Calculated properties

| formula | symmetry | case | functional | remark | result |
|---|---|---|---|---|---|
| Ga2SrB2O7 | Cmcm | neutral vacancy on the Ga sublattice, 48 atoms per supercell, pure elements as reference | r2SCAN | - | ΔEf 10.34 eV |
| Sn2PbS2Se(110) slab | Cmc21 | t_film = 17.0 Å | LAK | doubtful: the cells may differ in a second way, such as a distortion that only some of them made, so their differences needn't come from the stated change | calculated Eg^dir 1.538 eV |
| NbNi2Sn | Fm-3m | (110) surface, 10.8 Å film | HSE06 | - | vacuum work function 4.65 eV |
| RhSr6Sb2(10-10) slab | P-62m | t_film = 7.5 Å | r2SCAN | - | average nearest-neighbor distance 3.219 angstrom; film thickness measured between the outermost atomic centers 6.517 angstrom; minimum nearest-neighbour distance 3.153 angstrom |
| Ir10MoV | Imm2 | - | HSE06 | - | D(E) averaged from about 0.4 eV below to about 0.4 eV above EF 0.632 states/eV per atom |
| Nb2TiSi6 | C222 | - | PET-OMat-S (machine-learned potential) | - | lowest zone-centre optic mode frequency (negative when imaginary) 133.8 1/cm |
| OsOCl2 | Immm | N dopant on an O site, 1 of 9 replaced | LDA | - | D(E) averaged from about 0.4 eV below to about 0.4 eV above EF 0.226 states/eV per atom |
| Cu3AsS4 | P-43m | Mg substituting for As, 1 in 4 | HSE06 | - | D(E) averaged from about 0.4 eV below to about 0.4 eV above EF 0.333 states/eV per atom |
| Ca2LaGa6 | P-31m | neutral Ga vacancy, 54-atom cell, from the pure elements | LDA | doubtful: it includes the strain energy of another functional's geometry | ΔEf 2.01 eV |
| RuPdCaGe2 | I-4m2 | - | r2SCAN+SOC | - | D(E) averaged from about 0.4 eV below to about 0.4 eV above EF 0.375 states/eV per atom |
| CuAgCo2(11-20) slab | R-3m | t_film = 5.2 Å | PET-OMat-S (machine-learned potential) | - | γ_surf 1.37 J/m2 |
| monoclinic lanthanum tantalate | P21/c | Cd dopant on a La site, 1 of 4 replaced | HSE06 | - | calculated maximum gap around the Fermi energy 3.035 eV; calculated HOMO-LUMO gap 2.087 eV; total spin magnetic moment of the cell 1 Bohr magnetons; max. atomic spin moment ms 0.589 Bohr magnetons |
| NiC2N2Se2 | C2/m | - | HSEsol | - | net magnetic moment μ 0.29 Bohr magnetons per atom |
| Ba2CuO2F | R-3m | neutral Ba vacancy, 42-atom cell, from the pure elements | r2SCAN | - | ΔEf 6.51 eV |
| HgCd2MgTe4(11-20) slab | P3m1 | t_film = 11.5 Å | HSE06 | - | ionization potential 5.77 eV |
| PtTiHfS6 | P3m1 | neutral Hf on the Pt site, 36 atoms per supercell, pure elements as reference | rVV10 | - | ΔEf -2.95 eV |
| Ni3Pt4Co3Fe6 | Cmmm | Al dopant on a Fe site (next to 2 Co, 4 Fe, 2 Ni and 4 Pt), 1 of 12 replaced | HSE06 | - | D(E) averaged from about 0.4 eV below to about 0.4 eV above EF 0.275 states/eV per atom; degree of spin polarisation around EF -41.12 %; total spin magnetic moment of the cell 54.92 Bohr magnetons; max. atomic spin moment ms 3.449 Bohr magnetons |
| C15 Cr2Ti | - | Y dopant on a Cr site, 1 of 16 replaced | optB88-vdW | - | D(E) averaged from about 0.4 eV below to about 0.4 eV above EF 0.909 states/eV per atom |
| copper germanate (CuGeO3) | - | neutral vacancy on the Cu sublattice in a sheet, supercell size: 30 atoms | HSE06 | not the ground state | ionization potential 7.87 eV |
| magnesium tetraphosphide (MgP4) | P21/c | - | r2SCANh | - | median optical transition energy 5.413 eV |
| In3Ga4As7 | R3 | - | r2SCAN | - | a-axis length 10.95 angstrom; lattice constant c 10.14 angstrom |
| SnPbCs2GeTe4 | Cm | - | r2SCAN | doubtful | hole effective mass (harmonic mean over directions) 0.467 m0 |
| Mo2WNbC2(001) slab | P21 | t_film = 6.1 Å | PBEsol | - | γ_surf 3.54 J/m2 |
| Mo3Ti5C2N2 | C2 | B dopant on a C site (next to 3 Mo and 3 Ti), 1 of 6 replaced | BEEF-vdW | - | D(E) averaged from about 0.4 eV below to about 0.4 eV above EF 0.670 states/eV per atom |
| SnZrTeS3 | - | Bi dopant on a S site (site 1 of 3) in a sheet, 1 of 18 replaced | BEEF-vdW | doubtful: it includes the strain energy of another functional's geometry | substitution energy 2.07 eV |
| In2Ga5As6Sb | R3m | neutral O interstitial, 42-atom cell, from the pure elements | MS-PBEl | doubtful: it includes the strain energy of another functional's geometry | ΔEf -0.72 eV |
| Sc2ZnO4 | Fd-3m | Pb substituting for Sc, 1 in 8 | r2SCAN+rVV10 | doubtful | total spin magnetic moment of the cell 0.250 Bohr magnetons; max. atomic spin moment ms 0.051 Bohr magnetons |
| SnCd2Br6 | C2/m | Hg dopant on a Cd site, 1 of 8 replaced | LDA | - | calculated maximum gap around the Fermi energy 1.671 eV; calculated HOMO-LUMO gap 1.671 eV |
| GaIn3P3As | Amm2 | neutral vacancy on the P sublattice (next to 4 In), 32 atoms per supercell, pure elements as reference | r2SCAN+D3(BJ) | - | ΔEf 2.59 eV |
| Zn3MgO4 | Cmcm | Cu dopant on a Mg site, 1 of 4 replaced | optPBE-vdW | - | total spin magnetic moment of the cell 1 Bohr magnetons; max. atomic spin moment ms 0.577 Bohr magnetons |
| Ba3Si2GeO9 | R-3m | - | AM05 | doubtful: it includes the strain energy of another functional's geometry | formation energy per atom -2.54 eV atom⁻¹ |
| In3Ti9O2 | P-3m1 | Zr dopant on a Ti site (13-fold site), 1 of 18 replaced | PET-OMat-S (machine-learned potential) | - | substitution energy 0.16 eV |